Simulation summary

DFT-PBE gives orthorhombic Ga3P2As (Imm2) (-2.4% uniaxial strain along [001]) a maximum first-shell P–neighbour separation r_max of 2.391 angstrom and an average strain perpendicular to the loading direction of 0.748 %. PBEsol+D3(BJ) gives monoclinic NaMg4LaBi4 (P2/m) an electron band mass of 0.20 m₀. MACE-MPA-0 (machine-learned potential) gives trigonal ordered Mg0.5Zn0.5O (P3m1) (+2% biaxial strain in the (0001) plane) an atomic volume of 12.5 Å3/atom. GW (G₀W₀@LDA) predicts that tetragonal CaHCl (P4/nmm) has a calculated minimum direct band gap of 6.187 eV. DFT-PBE predicts that orthorhombic LaZrNO2 (Pmma) has an electron band mass of 0.55 m₀. PET-OMat-S+D3(BJ) (machine-learned potential) predicts that hexagonal ordered Ge0.5Si0.5C (P6_3mc) (remark: without LO-TO splitting) has a highest Γ-point phonon frequency of 889 cm^-1. DFT-PBEsol predicts that double perovskite Ba2NiWO6 has a maximum local spin moment of 1.582 Bohr magnetons. Experimentally, it has an ordered moment of 2.3 μB (perovskite, for Ni, neutron diffraction). DFT-r2SCAN predicts that CuInSn (I4mm) (at 3 GPa) has an a-axis length of 3.101 angstrom, a lattice parameter c of 12.36 angstrom, a volumetric mass density of 8.296 g/cm^3, an average nearest-neighbor distance ⟨dNN⟩ of 2.808 angstrom, a shortest Cu–neighbor distance in the first coordination shell of 2.799 angstrom and a maximum first-shell Cu–neighbour separation r_max of 3.101 angstrom.